1. bare Cu(111) slab, reaction Al(iBu)3 → C12H26Al* + H* (by C-H scission; Al(iBu)3 = triisobutylaluminium) at a full inhibitor layer of aniline (bound by aniline → C6H6N* + ½ H2; 5.4 per nm²), less one molecule per cell,, 1.48 nm² of surface per supercell: r2SCAN+rVV10 Bader charge on the reacting Cu atom in the transition state -0.01 e, Bader charge on the reacting C atom in the transition state -0.20 e, Bader charge on the reacting H atom in the transition state -0.17 e